ZrRu2PbO6 (P4/mmm); MACE-MPA-0 (machine-learned potential); E_f: -1.28 eV atom⁻¹
rutile RuO2, -3.6% biaxial strain in the (001) plane; PET-OMAD-S (machine-learned potential); E(ε) − E(0): 37.30 meV/atom; direction-averaged in-plane stress σ_ip (positive for tension): -17.23 GPa
NbHfN2 (C2/m), -1.2% uniaxial strain along [100]; PET-OMat-S (machine-learned potential); E(ε) − E(0): 2.101 meV/atom; uniaxial stress σ (positive in tension): -4.862 GPa
ZrHf2SSe5 (P3m1), +1.6% biaxial strain in the (0001) plane; MACE-MPA-0+D3(BJ) (machine-learned potential); E(ε) − E(0): 4.852 meV/atom; direction-averaged in-plane stress σ_ip (positive for tension): 1.977 GPa